Relaxed structures from a DFT study of these cases:
- interstitial N in Ni5Al3 (Cmmm)
- off-center N on Al's site in Ni5Al3 (Cmmm)
- the rearranged defect that began as N on Al's site in Ni5Al3 (Cmmm)
- interstitial N next to a vacancy of Ni in Ni5Al3 (Cmmm)
- off-center N on Ni's site in Ni5Al3 (Cmmm)

They can include metastable forms and reference structures, such as a clean host or a free molecule. Learned potentials proposed many of the starting structures, and made any amorphous part.

A periodic cell (Al71NNi120), relaxed in r2SCAN:
192
Lattice="0 -7.413 -11.1975 0 -7.413 11.1975 -13.1223 -7.413 0" pbc="T T T"
Al -9.871 -12.718 -9.331
Ni -8.031 -11.115 -9.331
Ni -5.086 -11.116 -9.331
Al -3.256 -9.477 -9.331
Ni -1.736 -7.409 -9.331
Al -10.051 -14.875 -7.646
Ni -8.25 -12.988 -7.48
Ni -9.837 -11.095 -7.452
Al -6.571 -11.135 -7.465
Ni -3.255 -11.102 -7.468
Ni -4.921 -9.269 -7.47
Ni -1.588 -9.243 -7.482
Al -3.264 -7.415 -7.477
Ni -13.069 -14.808 -7.447
Ni -11.469 -12.902 -7.419
Ni -8.428 -14.823 -5.684
Ni -11.3 -14.823 -5.613
Al -13.118 -13.177 -5.594
Al -6.578 -13.195 -5.614
Al -9.843 -12.767 -5.608
Al -3.285 -12.76 -5.596
Ni -11.653 -11.089 -5.579
Ni -8.032 -11.123 -5.599
Ni -5.088 -11.117 -5.606
Ni -1.488 -11.125 -5.582
Al -9.835 -9.471 -5.591
Al -3.273 -9.471 -5.611
Al -6.56 -9.054 -5.595
Al -0.007 -9.058 -5.579
Ni -4.748 -7.413 -5.607
Ni -1.815 -7.407 -5.595
Al -9.824 -14.826 -3.755
Ni -11.476 -16.67 -3.741
Ni -8.204 -16.68 -3.741
Ni -6.573 -14.825 -3.743
Ni -11.476 -12.983 -3.747
Ni -8.204 -12.973 -3.747
Ni -4.925 -12.973 -3.735
Ni -1.651 -12.973 -3.725
Ni -9.842 -11.12 -3.744
Al -6.556 -11.118 -3.736
Ni -3.29 -11.119 -3.73
Al -0.01 -11.12 -3.727
Ni -11.476 -9.257 -3.723
Ni -8.204 -9.267 -3.724
Ni -4.924 -9.264 -3.731
Ni -1.653 -9.267 -3.733
Ni -6.573 -7.412 -3.722
Al -3.288 -7.413 -3.737
Ni -0.006 -7.413 -3.74
Ni -4.925 -5.56 -3.73
Ni -1.651 -5.56 -3.74
Al -0.01 -3.707 -3.738
Al -13.118 -20.59 -1.871
Ni -11.653 -18.502 -1.886
Al -9.835 -16.884 -1.874
Al -6.56 -16.467 -1.87
Ni -11.306 -14.832 -1.887
Ni -8.371 -14.831 -1.879
Ni -4.748 -14.826 -1.858
Al -6.563 -13.186 -1.875
Al -9.834 -12.766 -1.874
Al -3.28 -12.763 -1.855
Ni -11.648 -11.155 -1.911
Ni -8.037 -11.116 -1.886
Ni -5.09 -11.119 -1.868
Ni -1.478 -11.118 -1.863
Al -9.844 -9.476 -1.857
Al -3.287 -9.48 -1.865
Al -6.582 -9.037 -1.855
Al -0.005 -9.047 -1.875
Ni -4.751 -7.41 -1.87
Ni -1.822 -7.416 -1.871
Al -6.578 -5.782 -1.851
Al -0.006 -5.784 -1.884
Al -3.285 -5.347 -1.869
Ni -1.488 -3.712 -1.883
Al -0.007 -1.645 -1.886
Ni -8.428 -7.41 -1.781
Ni -11.553 -9.344 -0.087
Ni -11.469 -20.315 -0.046
Ni -9.837 -18.508 -0.013
Ni -11.492 -16.679 -0.005
Ni -8.189 -16.68 -0.002
Ni -4.921 -16.682 0.005
Al -9.842 -14.844 -0.015
Ni -6.555 -14.831 -0.002
Al -3.264 -14.828 0.012
Ni -11.496 -12.995 -0.022
Ni -8.188 -12.99 -0.015
Ni -4.929 -12.974 0.002
Ni -1.613 -12.983 0.019
Ni -9.839 -11.113 -0.016
Al -6.569 -11.105 -0.023
Ni -3.282 -11.129 0.005
Al -0.007 -11.114 -0.004
Ni -4.921 -9.263 -0.002
Ni -1.647 -9.269 -0.002
Ni -8.199 -9.217 0.014
Ni -13.069 -7.395 -0.018
Ni -6.547 -7.395 0.011
Al -3.284 -7.416 -0.002
Ni -0.008 -7.419 -0.006
Ni -8.25 -5.575 0.015
Ni -1.647 -5.57 -0.009
Ni -4.9 -5.549 0.001
Al -6.571 -3.722 0
Ni -3.255 -3.689 0.003
Al -0.029 -3.732 -0.038
Ni -1.588 -1.83 0.017
Al -10.051 -7.462 0.181
Al -12.977 -20.659 1.866
Ni -11.664 -18.523 1.866
Al -9.843 -16.898 1.866
Al -6.552 -16.475 1.866
Ni -11.322 -14.853 1.866
Ni -8.362 -14.851 1.866
Ni -4.748 -14.825 1.866
Al -6.571 -13.186 1.866
Al -9.844 -12.924 1.866
Al -3.284 -12.758 1.866
Ni -11.744 -11.111 1.866
Ni -7.984 -11.08 1.866
Ni -5.129 -11.118 1.866
Ni -1.461 -11.137 1.866
N -9.871 -11.007 1.866
Al -3.284 -9.494 1.866
Ni -9.929 -9.221 1.866
Al -0.017 -9.058 1.866
Al -12.955 -8.956 1.866
Al -6.558 -9.027 1.866
Ni -4.737 -7.405 1.866
Ni -1.82 -7.416 1.866
Ni -8.355 -7.347 1.866
Al -6.549 -5.755 1.866
Al -0.005 -5.785 1.866
Al -3.256 -5.326 1.866
Ni -1.419 -3.688 1.866
Ni -11.492 -16.679 3.737
Ni -8.189 -16.68 3.735
Al -9.842 -14.844 3.748
Ni -6.555 -14.831 3.735
Ni -8.188 -12.99 3.747
Ni -4.929 -12.974 3.73
Ni -1.613 -12.983 3.713
Ni -9.839 -11.113 3.748
Ni -3.282 -11.129 3.728
Al -0.007 -11.114 3.737
Ni -4.921 -9.263 3.734
Ni -1.647 -9.269 3.734
Ni -8.199 -9.217 3.719
Ni -6.547 -7.395 3.721
Al -3.284 -7.416 3.734
Ni -0.008 -7.419 3.738
Ni -1.647 -5.57 3.742
Ni -4.9 -5.549 3.731
Ni -11.496 -12.995 3.754
Al -6.569 -11.105 3.755
Ni -11.553 -9.344 3.82
Al -0.029 -3.732 3.771
Ni -11.306 -14.832 5.62
Ni -8.371 -14.831 5.611
Al -6.563 -13.186 5.607
Al -9.834 -12.766 5.607
Al -3.28 -12.763 5.587
Ni -11.648 -11.155 5.643
Ni -8.037 -11.116 5.619
Ni -5.09 -11.119 5.601
Ni -1.478 -11.118 5.595
Al -9.844 -9.476 5.59
Al -3.287 -9.48 5.598
Al -6.582 -9.037 5.588
Al -0.005 -9.047 5.608
Ni -4.751 -7.41 5.602
Ni -1.822 -7.416 5.604
Al -0.006 -5.784 5.616
Al -9.824 -14.826 7.487
Ni -11.476 -12.983 7.479
Ni -8.204 -12.973 7.48
Ni -9.842 -11.12 7.477
Al -6.556 -11.118 7.469
Ni -3.29 -11.119 7.463
Ni -4.924 -9.264 7.463
Ni -1.653 -9.267 7.465
Al -3.288 -7.413 7.47
Ni -0.006 -7.413 7.473
Ni -11.3 -14.823 9.346
Al -9.843 -12.767 9.34
Ni -8.032 -11.123 9.332
Ni -5.088 -11.117 9.338
Al -3.273 -9.471 9.344
Ni -1.815 -7.407 9.328

A periodic cell (Al71NNi120), relaxed in r2SCAN:
192
Lattice="0 -7.413 -11.1975 0 -7.413 11.1975 -13.1223 -7.413 0" pbc="T T T"
Ni -11.37 -14.814 -9.331
Al -9.842 -12.787 -9.331
Ni -8.034 -11.127 -9.331
Ni -5.089 -11.117 -9.331
Al -3.272 -9.483 -9.331
Ni -1.823 -7.404 -9.331
Al -9.842 -14.9 -7.534
Ni -11.475 -12.98 -7.467
Ni -8.209 -12.98 -7.467
Ni -9.842 -11.126 -7.469
Al -6.564 -11.124 -7.465
Ni -3.273 -11.118 -7.465
Ni -4.922 -9.267 -7.466
Ni -1.643 -9.261 -7.457
Al -3.284 -7.412 -7.464
Ni -0.012 -7.403 -7.465
Ni -11.298 -14.828 -5.619
Ni -8.386 -14.828 -5.619
Al -13.118 -13.188 -5.602
Al -6.565 -13.188 -5.602
Al -9.842 -12.774 -5.615
Al -3.279 -12.759 -5.597
Ni -11.649 -11.122 -5.601
Ni -8.034 -11.122 -5.601
Ni -5.09 -11.119 -5.6
Ni -1.475 -11.119 -5.587
Al -9.842 -9.479 -5.6
Al -3.283 -9.477 -5.597
Al -6.565 -9.053 -5.598
Al 0.001 -9.05 -5.596
Ni -4.752 -7.413 -5.596
Ni -1.814 -7.411 -5.597
Al -13.12 -18.533 -3.728
Ni -11.479 -16.679 -3.734
Ni -8.205 -16.679 -3.734
Ni -13.118 -14.826 -3.737
Al -9.842 -14.827 -3.742
Ni -6.565 -14.826 -3.737
Ni -11.476 -12.974 -3.74
Ni -8.207 -12.974 -3.74
Ni -4.921 -12.971 -3.735
Ni -1.64 -12.971 -3.73
Al -13.12 -11.12 -3.737
Ni -9.842 -11.119 -3.745
Al -6.564 -11.12 -3.737
Ni -3.281 -11.118 -3.732
Ni -11.479 -9.265 -3.731
Ni -8.205 -9.265 -3.731
Ni -4.923 -9.266 -3.733
Ni -1.639 -9.266 -3.732
Ni -6.565 -7.413 -3.728
Al -3.281 -7.412 -3.732
Ni -4.921 -5.558 -3.73
Ni -1.64 -5.558 -3.735
Al -13.118 -20.601 -1.863
Ni -11.649 -18.535 -1.864
Al -9.842 -16.892 -1.865
Al -13.119 -16.466 -1.867
Al -6.565 -16.466 -1.867
Ni -11.306 -14.827 -1.875
Ni -8.377 -14.827 -1.875
Ni -4.752 -14.826 -1.869
Al -13.12 -13.186 -1.875
Al -6.563 -13.186 -1.875
Al -9.842 -12.751 -1.866
Al -3.282 -12.759 -1.868
Ni -11.646 -11.118 -1.879
Ni -8.038 -11.118 -1.879
Ni -5.086 -11.119 -1.878
Ni -1.471 -11.119 -1.864
Al -9.842 -9.477 -1.859
Al -3.278 -9.477 -1.868
Al -6.562 -9.05 -1.869
Ni -4.747 -7.411 -1.868
Ni -1.809 -7.413 -1.869
Al -6.565 -5.775 -1.863
Al -3.279 -5.346 -1.868
Ni -1.475 -3.706 -1.878
Al 0.001 -1.637 -1.869
Ni -8.386 -7.415 -1.846
Ni -11.475 -20.393 0.002
Al -13.119 -18.537 0
Ni -9.842 -18.539 0.004
Ni -11.482 -16.684 0.001
Ni -8.202 -16.684 0.001
Ni -4.922 -16.68 0.001
Ni -13.119 -14.827 -0.002
Al -9.842 -14.834 -0.01
Ni -6.564 -14.827 -0.002
Al -3.284 -14.825 -0.001
Ni -0.012 -14.816 0
Ni -11.488 -12.973 -0.014
Ni -8.195 -12.973 -0.014
Ni -4.926 -12.976 -0.004
Ni -1.648 -12.969 -0.001
Ni -9.842 -11.063 0.028
Al -6.547 -11.121 -0.021
Ni -3.288 -11.118 0
Ni -11.532 -9.256 -0.014
Ni -8.152 -9.256 -0.014
Ni -4.918 -9.261 -0.008
Ni -1.639 -9.267 0.001
Ni -6.55 -7.403 0
Al -3.277 -7.412 -0.001
Ni -8.209 -5.567 0.002
Ni -4.914 -5.556 -0.001
Ni -1.636 -5.563 -0.004
Al -6.564 -3.711 0
Ni -3.273 -3.705 0
Al -0.014 -3.708 -0.021
Ni -1.643 -1.848 -0.008
Al -9.842 -7.487 0.069
Ni -11.649 -18.54 1.866
Al -9.842 -16.897 1.866
Al -6.559 -16.471 1.866
Ni -11.316 -14.837 1.866
Ni -8.367 -14.837 1.866
Ni -4.753 -14.824 1.866
Al -13.112 -13.182 1.866
Al -6.571 -13.182 1.866
Al -0.008 -13.176 1.866
Al -9.842 -12.886 1.866
Al -3.291 -12.751 1.866
Ni -11.689 -11.053 1.866
Ni -7.995 -11.053 1.866
Ni -5.119 -11.121 1.866
Ni -1.472 -11.117 1.866
N -9.842 -10.921 1.866
Al -3.289 -9.483 1.866
Al -0.002 -9.058 1.866
Al -6.537 -9.041 1.866
Ni -8.313 -7.401 1.866
Ni -4.738 -7.404 1.866
Ni -1.809 -7.411 1.866
Al -6.553 -5.763 1.866
Al -3.27 -5.338 1.866
Ni -1.443 -3.708 1.866
Al -0.024 -1.628 1.866
Al -13.119 -18.537 3.733
Ni -11.482 -16.684 3.732
Ni -8.202 -16.684 3.732
Ni -13.119 -14.827 3.734
Al -9.842 -14.834 3.742
Ni -6.564 -14.827 3.734
Ni -11.488 -12.973 3.747
Ni -8.195 -12.973 3.747
Ni -4.926 -12.976 3.736
Ni -1.648 -12.969 3.733
Ni -9.842 -11.063 3.704
Ni -3.288 -11.118 3.733
Ni -11.532 -9.256 3.747
Ni -8.152 -9.256 3.747
Ni -4.918 -9.261 3.74
Ni -1.639 -9.267 3.732
Ni -6.55 -7.403 3.733
Al -3.277 -7.412 3.734
Ni -4.914 -5.556 3.733
Ni -1.636 -5.563 3.736
Al -6.547 -11.121 3.753
Al -0.014 -3.708 3.753
Al -13.119 -16.466 5.599
Ni -11.306 -14.827 5.607
Ni -8.377 -14.827 5.607
Al -13.12 -13.186 5.607
Al -6.563 -13.186 5.607
Al -9.842 -12.751 5.599
Al -3.282 -12.759 5.6
Ni -11.646 -11.118 5.612
Ni -8.038 -11.118 5.612
Ni -5.086 -11.119 5.61
Ni -1.471 -11.119 5.597
Al -9.842 -9.477 5.591
Al -3.278 -9.477 5.601
Al -6.562 -9.05 5.602
Ni -4.747 -7.411 5.601
Ni -1.809 -7.413 5.601
Ni -13.118 -14.826 7.469
Al -9.842 -14.827 7.474
Ni -11.476 -12.974 7.473
Ni -8.207 -12.974 7.473
Ni -9.842 -11.119 7.477
Al -6.564 -11.12 7.469
Ni -3.281 -11.118 7.465
Ni -4.923 -9.266 7.466
Ni -1.639 -9.266 7.464
Al -3.281 -7.412 7.465
Al -9.842 -12.774 9.348
Ni -8.034 -11.122 9.334
Ni -5.09 -11.119 9.333
Al -3.283 -9.477 9.329
Ni -1.814 -7.411 9.329
Ni -11.298 -14.828 9.351

A periodic cell (Al72NNi119), relaxed in r2SCAN:
192
Lattice="0 -7.413 -11.1975 0 -7.413 11.1975 -13.1223 -7.413 0" pbc="T T T"
Ni -11.232 -14.846 -9.291
Al -9.8 -12.761 -9.297
Ni -8.02 -11.112 -9.32
Ni -5.098 -11.131 -9.333
Al -3.29 -9.492 -9.331
Ni -1.89 -7.433 -9.291
Ni -11.475 -12.981 -7.483
Ni -8.188 -12.972 -7.451
Ni -9.835 -11.115 -7.458
Al -6.558 -11.121 -7.46
Ni -3.276 -11.123 -7.463
Ni -4.925 -9.276 -7.458
Ni -1.644 -9.267 -7.46
Ni 0 -7.417 -7.495
Al -9.811 -14.833 -7.44
Al -3.311 -7.42 -7.44
Ni -11.316 -14.823 -5.607
Ni -8.364 -14.826 -5.582
Al -6.561 -13.185 -5.599
Al -9.847 -12.759 -5.599
Al -3.275 -12.759 -5.598
Ni -11.662 -11.127 -5.611
Ni -8.032 -11.121 -5.598
Ni -5.09 -11.121 -5.599
Ni -1.46 -11.127 -5.587
Al -9.846 -9.482 -5.6
Al -3.277 -9.482 -5.598
Al -6.561 -9.057 -5.599
Al 0 -9.054 -5.6
Ni -4.758 -7.413 -5.582
Ni -1.806 -7.41 -5.607
Al 0 -5.776 -5.609
Ni -11.482 -16.677 -3.74
Ni -8.202 -16.675 -3.734
Al -9.852 -14.823 -3.733
Ni -6.563 -14.828 -3.735
Ni -11.493 -12.97 -3.733
Ni -8.201 -12.975 -3.73
Ni -4.935 -12.972 -3.747
Ni -1.647 -12.981 -3.714
Ni -9.846 -11.123 -3.735
Al -6.564 -11.121 -3.737
Ni -3.287 -11.115 -3.74
Al 0 -11.135 -3.709
Ni -11.478 -9.267 -3.737
Ni -8.198 -9.276 -3.739
Ni -4.92 -9.262 -3.734
Ni -1.64 -9.264 -3.74
Ni -6.559 -7.415 -3.735
Al -3.271 -7.41 -3.733
Ni 0 -7.417 -3.729
Ni -4.922 -5.562 -3.73
Ni -1.629 -5.557 -3.733
Al 0 -3.691 -3.731
Ni -11.62 -18.523 -1.877
Al -9.835 -16.883 -1.866
Al -6.566 -16.469 -1.872
Ni -11.319 -14.831 -1.866
Ni -8.373 -14.819 -1.866
Ni -4.764 -14.843 -1.881
Al 0 -13.256 -1.866
Al -6.553 -13.187 -1.862
Al -9.853 -12.757 -1.868
Al -3.322 -12.761 -1.901
Ni -11.658 -11.107 -1.866
Ni -8.025 -11.131 -1.864
Ni -5.102 -11.112 -1.877
Ni -1.503 -11.11 -1.877
Al -9.832 -9.492 -1.867
Al -3.287 -9.47 -1.866
Al -6.556 -9.056 -1.872
Al 0 -9.074 -1.861
Ni -8.358 -7.43 -1.881
Ni -4.749 -7.406 -1.866
Ni -1.803 -7.418 -1.866
Al -6.569 -5.774 -1.862
Al 0 -5.764 -1.863
Al -3.27 -5.344 -1.868
Ni -1.464 -3.694 -1.866
Al 0 -1.581 -1.825
Ni -11.253 -20.425 0
Ni -9.794 -18.497 0
Ni -11.489 -16.695 0
Ni -8.18 -16.658 0
Ni -4.955 -16.708 0
Al -3.332 -14.888 0
Al -9.852 -14.829 0
Ni -6.548 -14.816 0
N 0 -13.135 0
Ni -11.486 -12.966 0
Ni -8.211 -12.979 0
Ni -4.886 -12.976 0
Ni -1.869 -13.012 0
Al 0 -11.165 0
Ni -9.841 -11.121 0
Al -6.542 -11.139 0
Ni -3.329 -11.084 0
Ni -11.497 -9.258 0
Ni -8.167 -9.295 0
Ni -1.633 -9.282 0
Ni -4.942 -9.245 0
Al -9.79 -7.475 0
Ni -6.575 -7.403 0
Al -3.27 -7.416 0
Ni 0 -7.414 0
Ni -8.236 -5.563 0
Ni -4.911 -5.566 0
Ni -1.636 -5.553 0
Al -6.58 -3.726 0
Ni -3.281 -3.708 0
Al 0 -3.685 0
Ni -1.626 -1.845 0
Al 0 -1.581 1.825
Ni -11.62 -18.523 1.877
Al -9.835 -16.883 1.866
Al -6.566 -16.469 1.872
Ni -11.319 -14.831 1.866
Ni -8.373 -14.819 1.866
Ni -4.764 -14.843 1.881
Al 0 -13.256 1.866
Al -6.553 -13.187 1.862
Al -9.853 -12.757 1.868
Al -3.322 -12.761 1.901
Ni -11.658 -11.107 1.866
Ni -8.025 -11.131 1.864
Ni -5.102 -11.112 1.877
Ni -1.503 -11.11 1.877
Al -9.832 -9.492 1.867
Al -3.287 -9.47 1.866
Al -6.556 -9.056 1.872
Al 0 -9.074 1.861
Ni -8.358 -7.43 1.881
Ni -4.749 -7.406 1.866
Ni -1.803 -7.418 1.866
Al -6.569 -5.774 1.862
Al 0 -5.764 1.863
Al -3.27 -5.344 1.868
Ni -1.464 -3.694 1.866
Ni -11.482 -16.677 3.74
Ni -8.202 -16.675 3.734
Al -9.852 -14.823 3.733
Ni -6.563 -14.828 3.735
Ni -11.493 -12.97 3.733
Ni -8.201 -12.975 3.73
Ni -4.935 -12.972 3.747
Ni -1.647 -12.981 3.714
Ni -9.846 -11.123 3.735
Al -6.564 -11.121 3.737
Ni -3.287 -11.115 3.74
Al 0 -11.135 3.709
Ni -11.478 -9.267 3.737
Ni -8.198 -9.276 3.739
Ni -4.92 -9.262 3.734
Ni -1.64 -9.264 3.74
Ni -6.559 -7.415 3.735
Al -3.271 -7.41 3.733
Ni 0 -7.417 3.729
Ni -4.922 -5.562 3.73
Ni -1.629 -5.557 3.733
Al 0 -3.691 3.731
Ni -11.316 -14.823 5.607
Ni -8.364 -14.826 5.582
Al -6.561 -13.185 5.599
Al -9.847 -12.759 5.599
Al -3.275 -12.759 5.598
Ni -11.662 -11.127 5.611
Ni -8.032 -11.121 5.598
Ni -5.09 -11.121 5.599
Ni -1.46 -11.127 5.587
Al -9.846 -9.482 5.6
Al -3.277 -9.482 5.598
Al -6.561 -9.057 5.599
Al 0 -9.054 5.6
Ni -4.758 -7.413 5.582
Ni -1.806 -7.41 5.607
Al 0 -5.776 5.609
Al -9.811 -14.833 7.44
Al -3.311 -7.42 7.44
Ni -11.475 -12.981 7.483
Ni -8.188 -12.972 7.451
Ni -9.835 -11.115 7.458
Al -6.558 -11.121 7.46
Ni -3.276 -11.123 7.463
Ni -4.925 -9.276 7.458
Ni -1.644 -9.267 7.46
Ni 0 -7.417 7.495
Ni -11.232 -14.846 9.291
Al -9.8 -12.761 9.297
Ni -8.02 -11.112 9.32
Ni -5.098 -11.131 9.333
Al -3.29 -9.492 9.331
Ni -1.89 -7.433 9.291

A periodic cell (Al72NNi119), relaxed in r2SCAN:
192
Lattice="0 -7.413 -11.1975 0 -7.413 11.1975 -13.1223 -7.413 0" pbc="T T T"
Ni -11.28 -14.826 -9.297
Al -9.844 -12.764 -9.332
Ni -8.034 -11.128 -9.327
Ni -5.106 -11.139 -9.332
Al -3.314 -9.5 -9.32
Ni -1.815 -7.413 -9.314
Ni -13.114 -14.826 -7.474
Ni -8.203 -12.973 -7.462
Ni -9.84 -11.119 -7.463
Al -6.563 -11.125 -7.462
Ni -3.279 -11.119 -7.463
Ni -4.93 -9.272 -7.455
Ni -1.641 -9.257 -7.473
Al -3.291 -7.413 -7.452
Al -9.825 -14.826 -7.449
Ni -11.465 -12.972 -7.449
Ni -11.312 -14.826 -5.594
Ni -8.369 -14.826 -5.588
Al -6.563 -13.184 -5.601
Al -9.839 -12.759 -5.592
Al -3.277 -12.759 -5.599
Ni -11.653 -11.12 -5.599
Ni -8.031 -11.12 -5.599
Ni -5.091 -11.12 -5.599
Ni -1.465 -11.12 -5.599
Al -9.839 -9.48 -5.605
Al -3.277 -9.48 -5.598
Al -6.563 -9.055 -5.597
Al 0 -9.054 -5.598
Ni -4.754 -7.413 -5.591
Ni -1.807 -7.413 -5.601
Al 0 -5.772 -5.598
Ni -11.482 -16.681 -3.73
Ni -8.202 -16.68 -3.731
Al -9.844 -14.826 -3.727
Ni -6.572 -14.826 -3.738
Ni -11.482 -12.971 -3.73
Ni -8.202 -12.972 -3.731
Ni -4.93 -12.967 -3.743
Ni -1.641 -12.982 -3.725
Ni -9.84 -11.12 -3.734
Al -6.563 -11.114 -3.736
Ni -3.279 -11.12 -3.734
Al -0.001 -11.127 -3.732
Ni -11.465 -9.267 -3.749
Ni -8.203 -9.266 -3.735
Ni -4.918 -9.263 -3.732
Ni -1.636 -9.268 -3.733
Ni -6.562 -7.413 -3.735
Al -3.273 -7.413 -3.733
Ni 0.001 -7.413 -3.73
Ni -4.918 -5.564 -3.732
Ni -1.636 -5.558 -3.733
Al -0.001 -3.699 -3.732
Al -13.071 -20.612 -1.875
Ni -11.646 -18.535 -1.872
Al -9.839 -16.893 -1.864
Al -6.572 -16.48 -1.872
Ni -11.313 -14.826 -1.864
Ni -8.369 -14.826 -1.865
Ni -4.786 -14.826 -1.921
Al -6.572 -13.172 -1.872
Al -9.839 -12.759 -1.864
Al -3.314 -12.739 -1.877
Ni -11.646 -11.117 -1.872
Ni -8.034 -11.111 -1.87
Ni -5.106 -11.1 -1.866
Ni -1.463 -11.13 -1.862
Al -9.844 -9.475 -1.865
Al -3.272 -9.484 -1.866
Al 0.001 -9.059 -1.865
Al -13.071 -9.04 -1.875
Al -6.563 -9.043 -1.868
Ni -8.379 -7.413 -1.865
Ni -4.742 -7.413 -1.866
Ni -1.807 -7.413 -1.867
Al -6.563 -5.783 -1.868
Al 0.001 -5.768 -1.865
Al -3.272 -5.342 -1.866
Ni -1.463 -3.696 -1.862
Ni -11.494 -20.402 0
Al -13.101 -18.542 0
Ni -9.837 -18.529 0
Ni -11.481 -16.68 0
Ni -8.19 -16.678 0
Ni -4.954 -16.725 0
Ni -13.121 -14.826 0
Al -9.839 -14.826 0
Ni -6.555 -14.826 0
Al -3.521 -14.826 0
N -1.618 -14.826 0
Ni -11.481 -12.972 0
Ni -8.19 -12.974 0
Ni -1.565 -12.979 0
Ni -4.954 -12.927 0
Al -13.101 -11.11 0
Ni -9.837 -11.123 0
Al -6.582 -11.095 0
Ni -3.266 -11.125 0
Ni -8.209 -9.256 0
Ni -4.913 -9.265 0
Ni -1.634 -9.27 0
Ni -11.494 -9.25 0
Al -9.858 -7.413 0
Ni -6.557 -7.413 0
Al -3.272 -7.413 0
Ni -8.209 -5.57 0
Ni -4.913 -5.561 0
Ni -1.634 -5.556 0
Al -6.582 -3.731 0
Ni -3.266 -3.701 0
Ni -1.565 -1.847 0
Al -13.071 -20.612 1.875
Ni -11.646 -18.535 1.872
Al -9.839 -16.893 1.864
Al -6.572 -16.48 1.872
Ni -11.313 -14.826 1.864
Ni -8.369 -14.826 1.865
Ni -4.786 -14.826 1.921
Al -6.572 -13.172 1.872
Al -9.839 -12.759 1.864
Al -3.314 -12.739 1.877
Ni -11.646 -11.117 1.872
Ni -8.034 -11.111 1.87
Ni -5.106 -11.1 1.866
Ni -1.463 -11.13 1.862
Al -9.844 -9.475 1.865
Al -3.272 -9.484 1.866
Al 0.001 -9.059 1.865
Al -13.071 -9.04 1.875
Al -6.563 -9.043 1.868
Ni -8.379 -7.413 1.865
Ni -4.742 -7.413 1.866
Ni -1.807 -7.413 1.867
Al -6.563 -5.783 1.868
Al 0.001 -5.768 1.865
Al -3.272 -5.342 1.866
Ni -1.463 -3.696 1.862
Ni -11.482 -16.681 3.73
Ni -8.202 -16.68 3.731
Al -9.844 -14.826 3.727
Ni -6.572 -14.826 3.738
Ni -11.482 -12.971 3.73
Ni -8.202 -12.972 3.731
Ni -4.93 -12.967 3.743
Ni -1.641 -12.982 3.725
Ni -9.84 -11.12 3.734
Al -6.563 -11.114 3.736
Ni -3.279 -11.12 3.734
Al -0.001 -11.127 3.732
Ni -11.465 -9.267 3.749
Ni -8.203 -9.266 3.735
Ni -4.918 -9.263 3.732
Ni -1.636 -9.268 3.733
Ni -6.562 -7.413 3.735
Al -3.273 -7.413 3.733
Ni 0.001 -7.413 3.73
Ni -4.918 -5.564 3.732
Ni -1.636 -5.558 3.733
Al -0.001 -3.699 3.732
Ni -11.312 -14.826 5.594
Ni -8.369 -14.826 5.588
Al -6.563 -13.184 5.601
Al -9.839 -12.759 5.592
Al -3.277 -12.759 5.599
Ni -11.653 -11.12 5.599
Ni -8.031 -11.12 5.599
Ni -5.091 -11.12 5.599
Ni -1.465 -11.12 5.599
Al -9.839 -9.48 5.605
Al -3.277 -9.48 5.598
Al -6.563 -9.055 5.597
Al 0 -9.054 5.598
Ni -4.754 -7.413 5.591
Ni -1.807 -7.413 5.601
Al 0 -5.772 5.598
Al -9.825 -14.826 7.449
Ni -11.465 -12.972 7.449
Ni -13.114 -14.826 7.474
Ni -8.203 -12.973 7.462
Ni -9.84 -11.119 7.463
Al -6.563 -11.125 7.462
Ni -3.279 -11.119 7.463
Ni -4.93 -9.272 7.455
Ni -1.641 -9.257 7.473
Al -3.291 -7.413 7.452
Ni -11.28 -14.826 9.297
Al -9.844 -12.764 9.332
Ni -8.034 -11.128 9.327
Ni -5.106 -11.139 9.332
Al -3.314 -9.5 9.32
Ni -1.815 -7.413 9.314
